Computed values

We ran BLYP on an Au dopant on a Ga site (site 2 of 3) in Al₃Ga₄ZnCa₂ [C222] (1 in 12) and found that its density of states within about 0.4 eV of the Fermi energy is 0.234 states/eV per atom.